{"formula": "one excess Ti atom in organosilicate low-k dielectric (SiCOH) with 1/4 of bridges as CH2", "case": "defect charge +2, E_F at mid-gap, mean over cells (lowest-energy site in each)", "xc": "PBEsol on r²SCAN geometries", "remark": "not checked against measurements; the glass is a bond-switching model", "solution energy (against bulk Ti) [eV]": 3.29, "solution energy (against a free Ti atom) [eV]": -2.53}
{"formula": "Ni2Si", "sg": "Pnma", "case": "S trapped at a vacancy of Si, S next to 9 Ni, including the vacancy's formation, S taken from H2S with release of H2, removed Si referred to the pure element", "xc": "PBEsol on rescaled r²SCAN geometries", "remark": "not checked against measurements", "solution energy (without zero-point energy) [eV]": 2.03, "solution energy (with zero-point energy from r2SCAN) [eV]": 1.95}
{"formula": "zirconium carbide (ZrC)", "sg": "#225", "case": "Co substituting for Zr", "xc": "RPBE on r²SCAN geometries", "remark": "not checked against measurements", "solution energy (against bulk Co and bulk Zr) [eV]": 5.43}
{"formula": "titanium silicide (TiSi2)", "sg": "#63", "case": "Bi substituting for Ti, Δμ_i ≤ 0 and vacancy E_f ≥ 0 as the only bounds on the rich limits, no limits from other compounds", "xc": "PBEsol on r²SCAN geometries", "remark": "not checked against measurements", "solution energy (Ti-rich, Bi from bulk Bi) [eV]": 7.19, "solution energy (Si-rich, Bi from bulk Bi) [eV]": 5.17}
{"formula": "niobium nitride (Nb2N)", "sg": "#162", "case": "Be interstitial", "xc": "optB86b-vdW on r²SCAN geometries", "remark": "not checked against measurements", "solution energy (against bulk Be) [eV]": 1.96}
{"formula": "hafnium boride (HfB2)", "sg": "#191", "case": "Os substituting for B, Δμ_i ≤ 0 and vacancy E_f ≥ 0 as the only bounds on the rich limits, no limits from other compounds", "xc": "PBEsol on r²SCAN geometries", "remark": "not checked against measurements; may not be converged with the cell's size", "solution energy (Hf-rich, Os from bulk Os) [eV]": 5.53, "solution energy (B-rich, Os from bulk Os) [eV]": 7.15}
{"formula": "rhodium silicide (RhSi)", "sg": "#62", "case": "Hf substituting for Rh", "xc": "optB86b-vdW on r²SCAN geometries", "remark": "not checked against measurements; may not be converged with the cell's size", "solution energy (against bulk Hf and bulk Rh) [eV]": 1.40}
{"formula": "an extra Zn atom in amorphous Ru50Zr50", "case": "relaxed from the largest voids, mean over sites", "xc": "PBEsol on r²SCAN geometries", "remark": "not checked against measurements; a learned potential made the glass", "solution energy (against bulk Zn) [eV]": -0.15, "solution energy at the easiest hop's saddle (against bulk Zn) [eV]": 0.67}
{"formula": "ruthenium silicide (RuSi)", "sg": "#221", "case": "Y substituting for Ru", "xc": "DFT-r2SCAN", "remark": "not checked against measurements; may not be converged with the cell's size", "solution energy (against bulk Y and bulk Ru) [eV]": 4.09}
{"formula": "hafnium carbide (HfC)", "sg": "#225", "case": "Pt substituting for C, Δμ_i ≤ 0 and vacancy E_f ≥ 0 as the only bounds on the rich limits, no limits from other compounds", "xc": "optB86b-vdW on r²SCAN geometries", "remark": "not checked against measurements", "solution energy (Hf-rich, Pt from bulk Pt) [eV]": 2.55, "solution energy (C-rich, Pt from bulk Pt) [eV]": 3.97}
{"formula": "titanium nitride (TiN)", "sg": "#225", "case": "Ir interstitial", "xc": "PBEsol on r²SCAN geometries", "remark": "not checked against measurements", "solution energy (against bulk Ir) [eV]": 10.92}
{"formula": "one excess Ni atom in hydrogenated a-SiCN at 21 at.% H", "case": "charge state 0, averaged over the lowest-energy site in each cell", "xc": "r²SCAN+rVV10 on r²SCAN geometries", "remark": "not checked against measurements; the glass is a bond-switching model; the guest binds to a flaw of the glass in some cells; the glass settled further in some cells", "solution energy (against bulk Ni) [eV]": 0.35, "solution energy (against a free Ni atom) [eV]": -4.50}
{"formula": "intermetallic AuAl2", "sg": "#225", "case": "Y substituting for Au", "xc": "RPBE on r²SCAN geometries", "remark": "not checked against measurements", "solution energy (against bulk Y and bulk Au) [eV]": 2.96}
{"formula": "vanadium nitride (V2N)", "sg": "#162", "case": "Si substituting for vanadium", "xc": "RPBE on r²SCAN geometries", "remark": "not checked against measurements", "solution energy (against bulk Si and bulk V) [eV]": 2.47}
{"formula": "Ti3SiC2", "sg": "#194", "case": "Pt substituting for Ti, most favorable crystallographically distinct site", "xc": "RPBE on r²SCAN geometries", "remark": "not checked against measurements", "solution energy (against bulk Pt and bulk Ti) [eV]": 2.62}
{"formula": "intermetallic RuTi", "sg": "#221", "case": "oxygen trapped by the ruthenium vacancy, O uptake from H2O with H2 evolution, at a site bordered by 1 Ru and 4 Ti, counting the cost of creating the vacancy by moving one Ru to its elemental phase", "xc": "r²SCAN+rVV10 on rescaled r²SCAN geometries", "remark": "not checked against measurements", "solution energy (without zero-point energy) [eV]": 1.22, "solution energy (with zero-point energy from r2SCAN) [eV]": 1.01}
{"formula": "non-crystalline TiSi2O6", "case": "one CO molecule, lowest-energy site in one cell, centered 3.06 Å from the nearest atom of the pristine glass, shortest contact C–O 2.88 Å", "xc": "PBE0-D3(BJ) on r²SCAN+rVV10 geometries", "remark": "not checked against measurements; a learned potential made the glass", "solution energy (from the free gas, negative if bound) [eV]": -0.34}
{"formula": "nickel silicide (Ni3Si)", "sg": "#221", "case": "Mg substituting for Si, Δμ_i ≤ 0 and vacancy E_f ≥ 0 as the only bounds on the rich limits, no limits from other compounds", "xc": "PBEsol on r²SCAN geometries", "remark": "not checked against measurements", "solution energy (Ni-rich, Mg from bulk Mg) [eV]": -0.19, "solution energy (Si-rich, Mg from bulk Mg) [eV]": 1.93}
{"formula": "an extra Ir atom in amorphous Zn2SiO4", "case": "charge +1, Fermi level at mid-gap, mean over cells' lowest sites", "xc": "r²SCAN+rVV10 on r²SCAN geometries", "remark": "not checked against measurements; a learned potential made the glass", "solution energy (against bulk Ir) [eV]": 2.11, "solution energy (against a free Ir atom) [eV]": -5.47}
{"formula": "intermetallic OsAl", "sg": "#221", "case": "Au substituting for Al, Δμ_i ≤ 0 and vacancy E_f ≥ 0 as the only bounds on the rich limits, no limits from other compounds", "xc": "PBEsol on r²SCAN geometries", "remark": "not checked against measurements", "solution energy (Os-rich, Au from bulk Au) [eV]": 2.02, "solution energy (Al-rich, Au from bulk Au) [eV]": 2.72}
{"formula": "intermetallic NbAl3", "sg": "#139", "case": "Cd substituting for Al, most favorable crystallographically distinct site", "xc": "RPBE on r²SCAN geometries", "remark": "not checked against measurements", "solution energy (against bulk Cd and bulk Al) [eV]": 1.23}
{"formula": "molybdenum carbide (Mo2C)", "sg": "#60", "case": "Si interstitial", "xc": "RPBE on r²SCAN geometries", "remark": "not checked against measurements", "solution energy (against bulk Si) [eV]": 3.55}
{"formula": "tungsten carbide (WC)", "sg": "#187", "case": "chlorine trapped by the carbon vacancy, Cl with 6 W and 8 C neighbors, including C vacancy formation, chemical potentials from gaseous Cl2 for Cl and the pure element for C", "xc": "RPBE on rescaled r²SCAN geometries", "remark": "not checked against measurements", "solution energy (without zero-point energy) [eV]": 3.81, "solution energy (with zero-point energy from r2SCAN) [eV]": 3.87}
{"formula": "W", "sg": "#223", "case": "substitutional Pt dopant, most favorable crystallographically distinct site", "xc": "DFT-r2SCAN", "remark": "not checked against measurements", "solution energy (against bulk Pt) [eV]": -0.28}
{"formula": "cobalt silicide (CoSi2)", "sg": "#225", "case": "Rh substituting for Si, Δμ_i ≤ 0 and vacancy E_f ≥ 0 as the only bounds on the rich limits, no limits from other compounds", "xc": "optB86b-vdW on r²SCAN geometries", "remark": "not checked against measurements", "solution energy (Co-rich, Rh from bulk Rh) [eV]": 0.08, "solution energy (Si-rich, Rh from bulk Rh) [eV]": 0.75}
{"formula": "RuO2", "sg": "P42/mnm", "case": "C trapped at a vacancy of Ru, C next to 3 O, including the vacancy's formation, C taken from CH4 with release of H2, removed Ru referred to the pure element", "xc": "PBEsol on rescaled r²SCAN geometries", "remark": "not checked against measurements; run without spin, though r2SCAN would give the crystal moments", "solution energy (without zero-point energy) [eV]": 3.30, "solution energy (with zero-point energy from r2SCAN) [eV]": 2.83}
{"formula": "tantalum nitride (Ta5N6)", "sg": "#193", "case": "Ge interstitial", "xc": "optB86b-vdW on r²SCAN geometries", "remark": "not checked against measurements", "solution energy (against bulk Ge) [eV]": 4.32}
{"formula": "NbSi2", "sg": "P6222", "case": "Ni on Nb's site, rich limits set by the pure elements or spontaneous vacancies, ignoring other compounds", "xc": "RPBE on r²SCAN geometries", "remark": "not checked against measurements", "solution energy (Nb-rich, Ni from bulk Ni) [eV]": 2.25, "solution energy (Si-rich, Ni from bulk Ni) [eV]": 0.67}
{"formula": "palladium silicide (Pd2Si)", "sg": "#189", "case": "Li substituting for Pd, most favorable crystallographically distinct site, rich conditions limited only by the pure elements or spontaneous vacancies, no other intermetallics or compounds included", "xc": "PBEsol on r²SCAN geometries", "remark": "not checked against measurements", "solution energy (Pd-rich, Li from bulk Li) [eV]": 0.03, "solution energy (Si-rich, Li from bulk Li) [eV]": -1.12}
{"formula": "intermetallic Ru2Al3", "sg": "#139", "case": "Os substituting for Ru", "xc": "RPBE on r²SCAN geometries", "remark": "not checked against measurements", "solution energy (against bulk Os and bulk Ru) [eV]": 0.53}
{"formula": "titanium tantalum nitride (TiTaN2)", "sg": "#141", "case": "Cd substituting for Ti, ordered phase of the alloy", "xc": "PBEsol on r²SCAN geometries", "remark": "not checked against measurements", "solution energy (against bulk Cd and bulk Ti) [eV]": 5.70}
{"formula": "NiSi2", "sg": "Fm-3m", "case": "Ta on Ni's site, rich limits set by the pure elements or spontaneous vacancies, ignoring other compounds", "xc": "optB86b-vdW on r²SCAN geometries", "remark": "not checked against measurements", "solution energy (Ni-rich, Ta from bulk Ta) [eV]": 2.73, "solution energy (Si-rich, Ta from bulk Ta) [eV]": 1.75}